| formula | space group | case | theory | lattice constant a [Å] | lattice constant c [Å] | density [g/cm³] | mean distance to the nearest neighbour [Å] | shortest distance from I to its first shell of neighbours [Å] | longest distance from I to its first shell of neighbours [Å] |
|---|---|---|---|---|---|---|---|---|---|
| Ca1 I6 Pb2 | P3m1 | under biaxial strain of -0.75% in the (0001) plane | PBE+D3(BJ) | 4.474 | 21.11 | 5.516 | 3.194 | 3.127 | 3.228 |